Simulation summary

Formula, Space group, Method, Reflectivity (450 nm) [%], Reflectivity (550 nm) [%], Reflectivity (633 nm) [%], Reflectivity (650 nm) [%]
ZnAu2Pd3, Cmmm, r2SCAN meta-GGA, 54, 59, 63, 63
IrSi2, Fm-3m, r2SCAN meta-GGA, 29, 58, 72, 73
Ga3IrBa4, Pmm2, r2SCAN meta-GGA, 46, 48, 47, 47
IrHo3, Pnma, r2SCAN meta-GGA, 45, 48, 52, 53
Pd2CuZn3, P4/mmm, r2SCAN meta-GGA, 51, 66, 77, 79
Y3Ge2, P4/mbm, r2SCAN meta-GGA, 46, 46, 44, 43
Ni2Co3Y, P6/mmm, r2SCAN meta-GGA, 60, 61, 61, 61
LaZr, Pbcm, r2SCAN meta-GGA, 64, 64, 65, 65
Sc5Bi, Cmmm, r2SCAN meta-GGA, 42, 43, 46, 46
Bi2RhMg6, P-62m, r2SCAN meta-GGA, 45, 50, 53, 53
IrMnSi, P-62m, r2SCAN meta-GGA, 42, 47, 48, 50
SnY2Si2, P4/mbm, r2SCAN meta-GGA, 49, 54, 59, 59
Bi2SnRh3, Cmcm, r2SCAN meta-GGA, 44, 51, 58, 59
Rh3Y2La2, I213, r2SCAN meta-GGA, 54, 54, 51, 50
MgScY2, Imm2, r2SCAN meta-GGA, 53, 56, 59, 58
CaPtGa3, Cmcm, r2SCAN meta-GGA, 52, 59, 57, 57
ZnAg4Mg2Ca, R-3m, r2SCAN meta-GGA, 69, 70, 80, 80
Fe2Pd3Cu, P4/mmm, r2SCAN meta-GGA, 60, 60, 63, 62
Ti8O2N3, C2/m, r2SCAN meta-GGA, 58, 59, 60, 61
RuNiSr2O6, Fm-3m, r2SCAN+U, 41, 37, 30, 29
Ir4RhW, Cmmm, r2SCAN meta-GGA, 67, 69, 70, 70
Ir4LaSrGe4, P4/mmm, r2SCAN meta-GGA, 43, 40, 42, 43
InZn2Pd4Zr, P4/mmm, r2SCAN meta-GGA, 49, 43, 40, 42
Al2ZrMg, P4/mmm, r2SCAN meta-GGA, 49, 55, 54, 53